DFT results

rev-vdW-DF2//r²SCAN+rVV10 run on (2×1)-reconstructed Si(100) carrying one H on every dimer atom, etch step (*Ge)2(*GeH)SiF + HF(g) + H2O(g) → (*Ge)(*GeH)SiF2 + *GeH + H2O(g) (HF breaking the Si-Ge back bond, with H2O as the proton's relay; Ge in place of three of the site's Si neighbours), 1.18 nm² cell (remark: r2SCAN+rVV10 missed its lab check on barriers; a higher saddle may lie on the way; the saddle covers only a later part of the step) finished: activation barrier (from the adsorbed state) = 1.02 eV, transition-state energy (relative to the separated reactants) = 0.24 eV
rev-vdW-DF2//r²SCAN+rVV10 run on OH-covered amorphous SiO₂ (4.1 nm⁻²), etch step (*O)2SiF(OH) + HF(g) + HF(g) → (*O)SiF2(OH) + *OH + HF(g) (HF breaking the Si-O back bond, with a second HF as the proton's relay), at a site where one Si atom starts bonded to F at 1.59, O at 1.59, O at 1.61, O at 1.63 Å, 1.45 nm² cell (remark: r2SCAN+rVV10 missed its lab check on barriers; one patch of a glass that a learned potential made; one site of one small amorphous model; the reference surface relaxed to a lower form; the surface is metastable, as it has a lower form) finished: activation barrier (from the adsorbed state) = 0.86 eV, transition-state energy (relative to the separated reactants) = -0.22 eV, reverse barrier (from the adsorbed products) = 0.66 eV